DFT results

| compound | system | functional | remark | result |
|---|---|---|---|---|
| clean NiSi(010) slab (Miller indices referred to the Pnma cell with b shortest) | surface Si atom (bonded to 4 Ni and Si, and to O of the adsorbate; level with the adsorbate-free surface's top heavy atom) beside intact adsorbed MoOCl4, surface coverage 0.89 nm⁻² | RPBE ΔSCF on r2SCAN+rVV10 geometries | its lab check passed, but had no case like this; the thin slab distorts; the surface is metastable, as it has a lower form; at best metastable, as a reacted form is lower | silicon 2p3/2 electron binding energy below the Fermi level after calibration against a single experimental peak 99.85 eV; XPS chemical shift of Si 2p3/2 from the substrate component 0.17 eV |
| clean Si(100)-p(2×2) with buckled dimers | surface Si atom (bonded to 3 Si, and to O of the adsorbate; 0.4 Å below the adsorbate-free surface's top heavy atom; one of 2 alike) beside intact adsorbed SO2, surface coverage 0.85 nm⁻² | r2SCAN ΔSCF on r2SCAN+rVV10 geometries | its lab check passed, but had no case like this | Si 2p3/2 XPS binding energy referred to the vacuum level of the surface before adsorption and calibrated to a single measured peak 104.84 eV; XPS chemical shift of Si 2p3/2 from the substrate component 0.60 eV; initial-state contribution to the Si 2p3/2 core-level shift relative to the substrate peak 0.32 eV; final-state relaxation term in BE(Si 2p3/2) − BE(substrate Si 2p3/2) 0.28 eV |
| gaseous fluorotrimethylsilane (SiMe3F) | Si atom (bonded to F and 3 C), molecule in vacuo | PBEsol ΔSCF on r2SCAN+rVV10 geometries | - | Si 2p3/2 photoelectron peak position on a vacuum-referenced binding-energy scale calibrated with one experimental line 107.02 eV; shift in Si 2p3/2 core ionisation energy relative to silicon attached to 4 H in SiH4 gas -0.08 eV |
| clean (001) face of TiSi2 in the C54 structure | surface Si atom (bonded to 2 Si and 4 Ti, and to Ta of the adsorbate; 0.1 Å below the adsorbate-free surface's top heavy atom) beside reacted Ta(NMe2)5 (split into C8H24N4Ta (on Si and Ti) and C2H6N (on Ti)), surface coverage 0.64 nm⁻² | RPBE ΔSCF on r2SCAN+rVV10 geometries | its lab check passed, but had no case like this; the thin slab distorts; the surface is metastable, as it has a lower form; other products may be lower | silicon 2p3/2 electron binding energy below the Fermi level after calibration against a single experimental peak 98.95 eV; XPS chemical shift of Si 2p3/2 from the substrate component -0.13 eV |
| dried amorphous SiO2, with strained, exposed Si and 1.4 free OH per nm² | surface Si atom (bonded to 3 O, and to C of the adsorbate; 1.4 Å below the adsorbate-free surface's top heavy atom) beside reacted AlEt3 (split into C4H10Al (on O) and C2H5 (on Si)), coverage 0.69 per nm² | r2SCAN ΔSCF on r2SCAN+rVV10 geometries | its lab check passed, but had no case like this; one small patch, and a learned potential made the glass; the surface is metastable, as it has a lower form; other products may be lower | Si 2p3/2 XPS binding energy referred to the vacuum level of the surface before adsorption and calibrated to a single measured peak 108.18 eV; XPS chemical shift of Si 2p3/2 from the substrate component -0.63 eV; initial-state contribution to the Si 2p3/2 core-level shift relative to the substrate peak -0.48 eV; final-state relaxation term in BE(Si 2p3/2) − BE(substrate Si 2p3/2) -0.15 eV |
| bare CoSi2(111), ending in a Si-Co-Si trilayer | surface Si atom (bonded to 2 Co and 2 Si, and to C of the adsorbate; level with the adsorbate-free surface's top heavy atom; one of 2 alike) beside intact adsorbed CF, coverage 0.91 per nm² | RPBE ΔSCF on r2SCAN+rVV10 geometries | its lab check passed, but had no case like this; at best metastable, as a reacted form is lower; a bond of the surface opens | silicon 2p3/2 electron binding energy below the Fermi level after calibration against a single experimental peak 99.10 eV; XPS chemical shift of Si 2p3/2 from the substrate component -0.40 eV |
| a-Al2O3 with OH coverage of 7.2 nm⁻² | Si atom (bonded to 2 N and 2 C) of intact adsorbed SiMe2(NMe2)2, surface coverage 0.90 nm⁻² | r2SCAN ΔSCF on r2SCAN+rVV10 geometries | its lab check passed, but had no case like this; one small patch, and a learned potential made the glass; the surface is metastable, as it has a lower form | Si 2p3/2 XPS binding energy referred to the vacuum level of the surface before adsorption and calibrated to a single measured peak 106.93 eV |
| Ru(0001) surface with a monolayer of hydrogen adsorbed at fcc hollow sites | Si atom (in C9H24NO3Si, which has no bond to the surface; bonded to 3 O and C) of reacted (3-aminopropyl)triethoxysilane (turned into C9H24NO3Si (with H from the slab, with no bond to the surface)), surface coverage 0.63 nm⁻² | PBEsol ΔSCF on r2SCAN+rVV10 geometries | its lab check passed, but had no case like this; other products may be lower; the hole is probably overscreened in this small cell | silicon 2p3/2 electron binding energy below the Fermi level after calibration against a single experimental peak 102.44 eV |